Calculated properties

crystal & space group & case & method & remark & elastic dipole P at charge 0, with P$_{ij}$ = P δ$_{ij}$ (positive for expansion of the host) [eV] \\
\hline
diamond cubic Si & Fd$\bar{3}$m, #227 & Pd$_{i}$ defect, in the lowest form on its migration path & hybrid DFT (HSE06) & the same calculation in r2SCAN missed its lab check & 4.9 \\